Calculated properties

1. anatase TiO<sub>2</sub> (space group I4<sub>1</sub>/amd), carbon replacing titanium: r2SCAN with HSE06 band edges zero phonon line (electron capture at charge +1) 2.78 eV, relaxation energy (electron capture at charge +1) 1.11 eV, mean phonon energy (electron capture at charge +1) 64 meV, lower bound on the Huang Rhys factor (electron capture at charge +1) 17.4, classical barrier to nonradiative capture (electron capture at charge +1) 0.63 eV, emission width at 300 K (electron capture at charge +1) 0.68 eV
2. (-111)-oriented monoclinic HfO<sub>2</sub> after surface hydroxylation (2.3 × 10¹⁴ terminal and 2.3 × 10¹⁴ bridging OH groups/cm²), Hf atom (in Br2Hf; bonded to 2 Br, and to 3 O of the surface) of the adsorbed product of the step O-H* + O-HfBr3* → (O)2HfBr2* + HBr (earlier: HfBr4 binds at O-H and loses Br as HBr), adsorbate coverage of 0.76 per nm²: r2SCAN on r2SCAN+rVV10 geometries (remark: the product may have lower forms) Bader charge of Hf (ground state) 2.41 e, Bader charge of Hf (with the core hole, counting its charge) 2.46 e, adsorbate's gain of Bader electrons with the core hole (which overstates the charge transfer) 0.55
3. amorphous oxide of In and Ga in the atomic ratio 1:5, Ga atom (bonded to 4 O; 3.94 Å from the defect) at an O vacancy (charge 0; the missing O was bonded to 1 In and 3 Ga; nearest metals Ga at 1.3 Å, In at 2.2 Å, Ga at 2.4 Å, Ga at 3.0 Å and In at 3.5 Å): LAK on r2SCAN geometries (remark: such values missed their lab check; a learned potential made the glass) quadrupole coupling C_Q of ⁷¹Ga 23.1 MHz
4. a-Si<sub>3</sub>N<sub>4</sub> surface bearing 4.3 NH<sub>2</sub> groups and 4.3 NH groups per nm², N,N-dimethylaniline adsorbed, 1.16 nm² supercell: HSE06-D3(BJ)//r2SCAN+rVV10 (remark: not checked against measurements; one patch of a glass that a learned potential made; the reference surface relaxed to a lower form; the slab has a lower form) molecular adsorption energy (negative if bound) -0.90 eV
5. neutral O atom interacting with a neutral V atom in vacuum, vs. E<sub>cm</sub>, classical scattering on the repulsive part of V(r), lowest state found: scalar-relativistic r2SCAN (remark: not checked against measurements) momentum-transfer cross section (at 100 eV) 1.95 Å², momentum-transfer cross section (at 300 eV) 1.18 Å², momentum-transfer cross section (at 1000 eV) 0.576 Å², momentum-transfer cross section (at 3000 eV) 0.237 Å²
6. amorphous InGaZnO4 of low density (4.75 g/cm³), O vacancy (charge +1; the missing O was bonded to 2 In and 1 Ga; nearest metals Ga at 1.7 Å, In at 2.0 Å, In at 2.3 Å, Ga at 3.3 Å and Zn at 3.8 Å): HSE06 hybrid DFT (remark: not checked against measurements; a learned potential made the glass) energy relative to the mean of the two neighbouring charge states (positive if this form is never stable) 0.75 eV
7. zirconium monovacancy on the mixed silicon–zirconium termination of CuAl<sub>2</sub>-type Zr<sub>2</sub>Si(211), lowest-energy termination, no surface reconstruction: DFT (PBEsol) (remark: the same calculation in r2SCAN missed its lab check on pure metals' adatoms; its lowest form is Si vacancy plus Si on Zr's site; a lower path may exist; this ideal face wouldn't be stable in equilibrium) migration barrier (across [-111]) 3.02 eV, activation energy of diffusion, formation plus migration (across [-111], stoichiometric crystal at 300 °C) 3.36 eV, migration barrier counted from the lowest metastable state on its path (across [-111]) 2.61 eV
8. N_O defect in a-In-Ga-Zn-O with a cation ratio of In:Ga:Zn = 2:1:2, fourfold O site in the pristine host with Ga at 1.82 Å and In at 2.17, 2.27 and 2.31 Å, E<sub>F</sub> = E<sub>C</sub>, ½N<sub>2</sub> and ½O<sub>2</sub> as references: HSE06 hybrid DFT (remark: a learned potential made the glass; not checked against measurements, and a related check on crystals missed; one site in one model) formation energy (charge +1) 5.72 eV, formation energy (charge -1) 3.46 eV